First-principles data

crystal, symmetry, method, remark, excess enthalpy over a mechanical mixture of C2/m CsBr₂ and C2/m RbBr₂ [meV atom⁻¹]
CsRbBr4, C2/m, Hartree-Fock, doubtful: it includes the strain energy of another functional's geometry, 1.536